DFT results

According to r2SCAN+SOC, electrons in the conduction band of tetragonal ordered CdTe0.5S0.5 [P-4m2, tetragonal] has a Seebeck coefficient α for a doping density of 1e+18/cm³ at 900 K of -366 uV/K, a Seebeck coefficient α for a doping density of 1e+19/cm³ at 900 K of -192 uV/K and a Seebeck coefficient α for a doping density of 1e+20/cm³ at 900 K of -71 uV/K.
According to HSE06+SOC, electrons in the conduction band of orthorhombic calcium indate [Pnma, orthorhombic] has a Seebeck coefficient α for a doping density of 1e+18/cm³ at 900 K of -476 uV/K, a Seebeck coefficient α for a doping density of 1e+19/cm³ at 900 K of -281 uV/K and a Seebeck coefficient α for a doping density of 1e+20/cm³ at 900 K of -113 uV/K.